Simulation summary

At the DFT (PBEsol) level, SrPb (P4/mmm) (remark: doubtful: the cell and its end members may not have kept one structure) shows an alloy formation energy referenced to the Fm-3m phases of strontium and lead of -556.0 meV atom⁻¹.